First-principles data

LDA+U run on Na2NiPbO4 (space group P2/m) finished: computed largest gap near EF = 0.863 eV, computed E_LUMO − E_HOMO = 0.552 eV
r²SCAN run on Ga2AlP3 (space group Cm), neutral Al interstitial, 36-atom cell finished: computed largest gap near EF = 1.071 eV, computed E_LUMO − E_HOMO = 0.000 eV
HSE06+D3(BJ) run on orthorhombic TiBrI2 (space group Amm2), lead incorporated on the titanium sublattice, 1 in 8 finished: computed largest gap near EF = 1.086 eV, computed E_LUMO − E_HOMO = 1.086 eV
DD-r2SCANH run on tetragonal AgKC2 (space group P4/mmm), neutral missing silver atom, 32-atom cell finished: computed largest gap near EF = 2.412 eV, computed E_LUMO − E_HOMO = 1.484 eV, cell spin magnetic moment = 1 μ_B, largest atomic spin magnetic moment = 0.205 μ_B